DFT results

crystal; space group; system; functional; remark; result
hexagonal AgCuZn2; P63/mmc; fixed MgCuZn2 cell; HLE17; -; average DOS within approximately ±0.2 eV of the Fermi level 0.323 states/eV per atom
NaCl-type LaO; -; biaxially strained by +1.5% in the (001) plane; HISS+SOC; -; "average DOS within approximately ±0.2 eV of the Fermi level 0.404 states/eV per atom; avg. Fermi velocity v_F 9.013 10⁵ m/s"
tetragonal Al2At3; I41/amd; fixed Tl2At3 cell; r²SCAN; doubtful: the k-mesh, or the interpolation on it, may be too coarse; average DOS within approximately ±0.2 eV of the Fermi level 0.431 states/eV per atom
monoclinic Fe2O5; C2/m; -; HSE; not the ground state; "average DOS within approximately ±0.2 eV of the Fermi level 0.143 states/eV per atom; DOS spin polarization near E_F 11.97 %; maximum site-projected spin moment 2.848 μB"
TaV4CN4; P3m1; -; GGA-PBEsol; -; "average DOS within approximately ±0.2 eV of the Fermi level 0.424 states/eV per atom; isotropic shear modulus μ (Hill approximation) 236.8 GPa; Young's modulus (Voigt–Reuss–Hill average) 577.2 GPa; elastic stiffness coefficient c11 612.7 GPa; elastic stiffness coefficient c12 209.3 GPa; elastic stiffness coefficient c13 140.6 GPa"
cubic Nb2CrMn; Fm-3m; -2% strain applied along the [001] axis; DFT-LDA; -; "average DOS within approximately ±0.2 eV of the Fermi level 0.790 states/eV per atom; avg. Fermi velocity v_F 4.063 10⁵ m/s; strain energy 6.887 meV atom⁻¹; uniaxial normal stress (compression negative) -7.877 GPa"
rhombohedral PdPt2Pb2; R-3m; -; DFT-LDA; -; average DOS within approximately ±0.2 eV of the Fermi level 0.594 states/eV per atom
Ru4GeSi; P4/mmm; on the lattice of Pt4GeSi; HISS; -; average DOS within approximately ±0.2 eV of the Fermi level 0.934 states/eV per atom